| compound | case | theory | remark | result |
|---|---|---|---|---|
| monoclinic Ga2O3 | nearest-neighbor H_i–Hf_Ga pair, 0 charge state, on the gallium site with 6 oxygen neighbors between 1.94 and 2.07 Å | DFT (r2SCAN) | such values missed their lab check | initial-state O 1s core-level shift (CLS) in binding energy vs. pristine bulk, mean over 2 atoms 1.8 Å from the defect centre -0.17 eV; initial-state shift in O 1s core-electron binding energy (ΔCEBE) from its perfect-crystal value, for a single atom 2.4 Å from the defect center 0.12 eV; initial-state shift in O 1s core-electron binding energy (ΔCEBE) from its perfect-crystal value, for a single atom 2.5 Å from the defect center 0.32 eV; initial-state shift in O 1s core-electron binding energy (ΔCEBE) from its perfect-crystal value, for a single atom 2.6 Å from the defect center -0.32 eV; initial-state shift in O 1s core-electron binding energy (ΔCEBE) from its perfect-crystal value, for a single atom 2.8 Å from the defect center -0.08 eV; initial-state O 1s core-level shift (CLS) in binding energy vs. pristine bulk, mean over 2 atoms 3.1 Å from the defect centre -0.03 eV |
| m-ZrO2 | nearest-neighbor Sc_Zr–Ge_Zr pair, charge state -1 | DFT (r2SCAN) | such values missed their lab check | initial-state shift in O 1s core-electron binding energy (ΔCEBE) from its perfect-crystal value, for a single atom 4.1 Å from the defect center -0.33 eV |
| m-HfO2 | nearest-neighbor Ta_Hf–Ca_Hf pair, charge state -1 | DFT (r2SCAN) | such values missed their lab check | initial-state shift in O 1s core-electron binding energy (ΔCEBE) from its perfect-crystal value, for a single atom 1.3 Å from the defect center -0.21 eV; initial-state shift in O 1s core-electron binding energy (ΔCEBE) from its perfect-crystal value, for a single atom 1.4 Å from the defect center 0.04 eV; initial-state shift in O 1s core-electron binding energy (ΔCEBE) from its perfect-crystal value, for a single atom 2.4 Å from the defect center 0.35 eV; initial-state shift in O 1s core-electron binding energy (ΔCEBE) from its perfect-crystal value, for a single atom 2.6 Å from the defect center -0.88 eV; initial-state shift in O 1s core-electron binding energy (ΔCEBE) from its perfect-crystal value, for a single atom 2.7 Å from the defect center -0.11 eV; initial-state shift in O 1s core-electron binding energy (ΔCEBE) from its perfect-crystal value, for a single atom 2.8 Å from the defect center -0.48 eV |